Calculated properties

Within scalar-relativistic MP2, a single gas-phase pair of neutral Sc and Pd atoms (lowest electronic state found, relative to the separate atoms) (remark: not checked against measurements) is found to have an interaction potential at an internuclear distance of 0.3 Å of 6635.9 eV, an interaction potential at an internuclear distance of 0.35 Å of 4451.5 eV, an interaction potential at an internuclear distance of 0.4 Å of 3110.4 eV, an interaction potential at an internuclear distance of 0.45 Å of 2243.5 eV, an interaction potential at an internuclear distance of 0.5 Å of 1658.1 eV and an interaction potential at an internuclear distance of 0.6 Å of 955.5 eV.